Computed values

When Ni2WMoO8 in C2/m, no. 12 is calculated with PBE+U, the magnetic moment is 0.3 μB/atom.
We ran GGA-PBE on AuMnP in P-62m (on the lattice of CuMnP) and found that its magnetic moment is 0.5 μB/atom.
We ran GGA-PBEsol on RhCo in P-6m2, no. 187 and found that its magnetic moment is 1.2 μB/atom.
When NaCoIrO4 in P4_122, no. 91 is calculated with PBE+U, the magnetic moment is 0.3 μB/atom.
When tetrairon nitride (Fe4N) in Pm-3m, no. 221 is calculated with GGA-PBE, the magnetic moment is 2.0 μB/atom. As measured, it has a saturation moment per atom of 1.77 μB (γ′, antiperovskite, 0 K).
When RuCoCu2 in Fm-3m, no. 225 (with the lattice vectors of RuCoAl2) is calculated with GGA-PBE, the magnetic moment is 0.8 μB/atom.
When V2O2Te in I4_1md, no. 109 (at 15 GPa) is calculated with SCAN, the magnetic moment is 0.4 μB/atom.
We ran optB88-vdW on Mo2V2S7Se in P3m1, no. 156 and found that its magnetic moment is 0.1 μB/atom.
When BaVSe3 in P6_3/mmc, no. 194 (magnetic ordering: ferromagnetic) is calculated with optB88-vdW, the magnetic moment is 0.2 μB/atom.
When HfWTi2O8 in Cmmm, no. 65 (-2% uniaxial strain parallel to [100]) is calculated with HSEsol, the magnetic moment is 0.2 μB/atom.
When YMn2O4 in C2/c (+2% biaxial strain in the (001) plane, other dimensions held) is calculated with GGA-PBE (remark: not the ground state), the magnetic moment is 1.3 μB/atom.
We ran GGA-PBE on Mo12NiSi3 in Pmmm, no. 47 and found that its magnetic moment is 0.0 μB/atom.
We ran GGA-PBEsol on VFeP2S6 in C2, no. 5 (at 4 GPa) and found that its magnetic moment is 0.1 μB/atom.
When Y2Mn2S7 in Fd-3m (spins alternating (001) planes) is calculated with GGA-PBEsol, the magnetic moment is 0.0 μB/atom.
We ran GGA-PBE on a sheet of VSnS2Se2 and found that its magnetic moment is 0.1 μB/atom.
When rutile vanadium dioxide in P4_2/mnm, no. 136 (with the lattice vectors of TiO2) is calculated with PBEsol+U, the magnetic moment is 0.3 μB/atom.